First-principles data

Q: What does r2SCAN meta-GGA give for triclinic Ir2Co7Fe (P-1)?
A: The mean net atomic charge of Fe from Bader analysis is 0.44 e, the mean net atomic charge of Co from Bader analysis is 0.17 e and the mean net atomic charge of Ir from Bader analysis is -0.82 e.